First-principles data

Task: estimate the DFT (PBEsol) result for Fe10CoPd (space group C2/m) (uniaxial strain ε = +2% along [010]).
Answer: density of states within about 0.4 eV of the Fermi energy 0.854 states/eV per atom, spin polarisation of the electronic states near the Fermi level -9.65 %, maximum local spin moment 2.723 μB, E(ε) − E(0) 1.952 meV atom⁻¹ and uniaxial tensile stress (negative in compression) 2.634 GPa